{"compound": "thortveitite-type In2Ge2O7", "method": "HSE06 hybrid DFT", "theoretical least direct gap [eV]": 3.86, "theoretical band gap with spin-orbit coupling [eV]": 3.86, "experiment": "band gap 4.43 eV"}
{"compound": "Tl3CuO2", "space_group": "Pnnm", "method": "HSE06 hybrid DFT", "theoretical least direct gap [eV]": 0.72, "theoretical band gap with spin-orbit coupling [eV]": 0.49, "theoretical least direct gap with spin-orbit coupling [eV]": 0.60}